First-principles data

Task: estimate the r2SCAN+rVV10 result for C₆H₄Br₂S₃ (P2₁/c).
Answer: enthalpy of formation 0.1 eV/atom

Q: What does r2SCAN+rVV10 give for Tl₅Te₃ (I4/mcm)?
A: The Fermi-level density of states g(EF) in the presence of SOC is 0.34 per eV per atom.

Task: estimate the r²SCAN result for Sc₅Ga₂Bi (I4/mcm).
Answer: 6s-projected electron count per Bi site in the occupied bands 1.6, centroid of the occupied Bi 6s PDOS (EF = 0) -11.72 eV, 6p-projected electron count per Bi site in the occupied bands 4.0 and centroid of the occupied Bi 6p PDOS (EF = 0) -3.34 eV

Task: estimate the r²SCAN result for FeRuRh₂Ir₄ (P4/mmm).
Answer: enthalpy of formation 0.0 eV/atom

Task: estimate the r2SCAN+rVV10 result for C₁₂H₁₅N₃O (P1̄).
Answer: ΔE_hull 154 meV atom⁻¹, E_coh 4.80 eV/atom and density 1.36 g cm⁻³

Task: estimate the r²SCAN result for PtAl₄Ge (P4/mmm).
Answer: ε″ (interband, 0.5 eV) 55, ε″ (interband, 0.75 eV) 38, ε″ (interband, 1 eV) 16, ε″ (interband, 1.25 eV) 8.2, ε″ (interband, 1.5 eV) 8.1 and ε″ (interband, 2 eV) 9.5

Task: estimate the r²SCAN result for HfPdGa₅ (P4/mmm).
Answer: second-order elastic constant C11 163 GPa, second-order elastic constant C12 62.0 GPa, second-order elastic constant C13 87.5 GPa, second-order elastic constant C33 175 GPa, second-order elastic constant C44 33.4 GPa and second-order elastic constant C66 24.9 GPa

Task: estimate the r2SCAN+rVV10 result for TaWSe₄ (P6̄m2).
Answer: 450 nm reflectance 43 %, 550 nm reflectance 33 %, 633 nm reflectance 32 % and 650 nm reflectance 32 %

Q: What does r2SCAN+rVV10 give for KSr₂LaSe₄ (P2/m)?
A: The mean atoms-in-molecules (AIM) charge on K is 0.77 e, the mean atoms-in-molecules (AIM) charge on Sr is 1.51 e, the mean atoms-in-molecules (AIM) charge on La is 1.87 e and the mean atoms-in-molecules (AIM) charge on Se is -1.41 e.

Q: What does r2SCAN+U give for TlPuSn₂Br₈ (P1̄)?
A: The magnetic moment per atom is 0.4 μ_B/atom.

Q: What does r²SCAN give for YRh2PtB (P4/mmm)?
A: The 450 nm reflectance is 57 %, the 550 nm reflectance is 58 %, the 633 nm reflectance is 57 % and the 650 nm reflectance is 58 %.

Q: What does r²SCAN give for Rb₃Gd(BO₃)₂ (P3̄m1)?
A: The modulus of rigidity (G) is 18.8 GPa, the tensile modulus is 50.0 GPa, the lateral contraction ratio ν is 0.33, the density is 4.49 g cm⁻³, the B is 41.3 GPa and the A^U is 22.

Task: estimate the r²SCAN result for Ni₂AuGe₄ (R3̄m).
Answer: CIELAB lightness L* 81, CIELAB a* 2, b* -1 and CIE 1976 a,b chroma 3

Q: What does r²SCAN give for glaserite-type Na₂BaMg(PO₄)₂ (P3̄m1)?
A: The bulk modulus K is 90 GPa.

Q: What does r2SCAN+rVV10 give for Ag₂ZnAlSe₄ (I4̄)?
A: The modulus of rigidity (G) is 12.8 GPa, the tensile modulus is 35.8 GPa, the lateral contraction ratio ν is 0.40, the density is 5.38 g cm⁻³, the B is 60.8 GPa and the A^U is 1.3.

Task: estimate the HSE06 result for Cs₂Pb₂Br₅F (Amm2).
Answer: calculated direct band gap 2.76 eV, calculated Eg (with SOC) 1.68 eV and calculated spin-orbit-corrected direct band-gap energy 1.70 eV

Task: estimate the r2SCAN+rVV10 result for In3GaBi4 (P-43m).
Answer: second-order elastic constant C11 32.0 GPa, second-order elastic constant C12 19.0 GPa and second-order elastic constant C44 9.0 GPa

Task: estimate the r²SCAN result for YNi₂In₃ (P6/mmm).
Answer: mean atoms-in-molecules (AIM) charge on Y 1.66 e, mean atoms-in-molecules (AIM) charge on Ni -0.58 e and mean atoms-in-molecules (AIM) charge on In -0.16 e

Task: estimate the r²SCAN result for LaScGe (P4/nmm).
Answer: average QTAIM atomic volume of La 27.6 Å³, average QTAIM atomic volume of Sc 14.3 Å³ and average QTAIM atomic volume of Ge 36.0 Å³

Q: What does HSE06 give for RbMnI₃ (P1̄)?
A: The largest sphere-integrated Mn moment magnitude is 4.47 μ_B.

Task: estimate the HSE06 result for KNaIn₂Br₈ (I4̄m2).
Answer: calculated Eg 4.0 eV

Task: estimate the r²SCAN result for La₃CF₅ (C2/c).
Answer: effective electron mass at 4° to the c direction 1.6 m0, electron eff. mass (4° off the (100) normal) 8.8 m0 and conduction-band effective mass along b 11 m0

Task: estimate the r²SCAN result for CaLaMg₂Ge₂ (P3̄m1).
Answer: density of states at the Fermi level 0.33 per eV per atom

Task: estimate the r²SCAN result for Sr₃AuAl₃Ge₂ (P6̄2m).
Answer: CIELAB lightness L* 81, CIELAB a* -2, b* 5 and CIE 1976 a,b chroma 6

Q: What does r²SCAN give for CaNiAl₉ (P6₃/mmc)?
A: The real part ε1 of the complex permittivity for 633 nm light is -14 and the imaginary permittivity ε″ at 633 nm is 39.

Q: What does r2SCAN+rVV10 give for KBeScTe₃ (Cmcm)?
A: The nearest-neighbour Be–Te distance is 2.46 Å, the nearest-neighbour Sc–Te distance is 2.91 Å and the nearest-neighbour K–Te distance is 3.51 Å.

Q: What does r2SCAN+rVV10 give for KCuHfTe2S (Cmcm)?
A: The atomic volume is 25 A^3/atom.

Q: What does r²SCAN give for 10H-zinc monosulfide?
A: The second-order elastic constant C11 is 130 GPa, the second-order elastic constant C12 is 59.8 GPa, the second-order elastic constant C13 is 45.1 GPa, the second-order elastic constant C33 is 146 GPa and the second-order elastic constant C44 is 30.8 GPa.

Q: What does r2SCAN+rVV10 give for CsMgAuS2 (Cmme)?
A: The mean atoms-in-molecules (AIM) charge on Cs is 0.82 e, the mean atoms-in-molecules (AIM) charge on Mg is 1.67 e, the mean atoms-in-molecules (AIM) charge on Au is -0.03 e and the mean atoms-in-molecules (AIM) charge on S is -1.23 e.

Q: What does r²SCAN give for Ni₆SiTe₂ (I4mm)?
A: The bulk resistivity times mean free path along the axis where the product is largest is 42.4 ×10⁻¹⁶ Ω m² and the current spin polarization is 14 %.

Q: What does r2SCAN+U give for Tl₂Co₃AcF₁₂ (R3̄)?
A: The Fermi-level density of states g(EF) in the presence of SOC is 0.25 per eV per atom.

Task: estimate the r²SCAN result for La₂MgAg₃Zn₄ (P4̄m2).
Answer: 3d-projected electron count per Zn site in the occupied bands 10 and centroid of the occupied Zn 3d PDOS (EF = 0) -7.40 eV